First-principles data

SrAg₂Si₂ (space group I4/mmm), (112)-oriented surface by DFT-PBE → surface energy 0.79 J/m2
Mg₃Pd₅ (space group Pbam), (001)-oriented surface by DFT (r2SCAN) → surface energy 1.37 J/m2
Li₃AlSe₃ (space group P222₁) by r²SCAN+rVV10 → density 3.27 g/cm³, energy above competing phases 27 meV/atom, cohesive energy 3.68 eV/atom
Rb₂ScInO₄ (space group Pm) by hybrid DFT (HSE06) → calculated least direct gap 4.57 eV
CaPb₃ (space group Pm3̄m), (110)-oriented surface by r²SCAN+rVV10 → surface energy 0.69 J/m2
Nb₂Ru₂Sb₂H (space group Cm), spin-paired calculation by DFT (r2SCAN) → volume 17.2 Å³/atom
Cs₂Cd₂O₃ (space group C2/m), (001)-oriented surface by r²SCAN+rVV10 → surface energy 0.28 J/m2
crystal of ZnO with lithium doping of 10^20 per cm³, thermally annealed at 430 °C following 1300 °C growth at anion share 1 under hydrogen at 10^−0.3 bar by HSE (33% exact exchange) with charged-cell correction (remark: hydrogen from H2 or its compound with the anion, whichever gives it the lower chemical potential) → acceptor level 0.499 eV
LaSi₂P₂N₇ (space group Pmn2₁) by DFT (r2SCAN) → volume 11.5 Å³/atom
CaPd6Tl (space group Pmma) by DFT (r2SCAN) → density 10.89 g/cm³, energy above competing phases 41 meV/atom, cohesive energy 3.96 eV/atom, states at Fermi level 0.78 per eV per atom
Ba4Pd11Cd2 (space group C2/m) by DFT (r2SCAN) → density 8.70 g/cm³, cohesive energy 3.74 eV/atom, states at Fermi level 0.359 per eV per atom
CaBeGe (space group P4/nmm) by DFT (r2SCAN) → density 3.62 g/cm³, energy above competing phases 66 meV/atom, cohesive energy 3.70 eV/atom, states at Fermi level 0.10 per eV per atom
ZrSnTe (space group P4/nmm) by DFT (r2SCAN) → net magnetic moment 0.00 μB/atom
AuBO₃ (space group P6₃/mmc), (112̄2)-oriented surface by r²SCAN+rVV10 → semilocal ionisation energy 6.99 eV, semilocal electron affinity 6.19 eV
NdNiAl (space group Pnma) by DFT-PBEsol → volume 18.7 Å³/atom
Ga-doped Si with a doping level of 10^20.16 cm⁻³ and a growth temperature of 900 °C by r²SCAN → log10 of the holes per cm³ 20.16, acceptor level 0.0398 eV